{"formula": "Sc12TiAl3", "sg": "P4/mmm", "case": "Ta substituting for Sc (site 1 of 5), 1 in 24", "xc": "r2SCAN", "substitution energy E_sub [eV]": 0.33}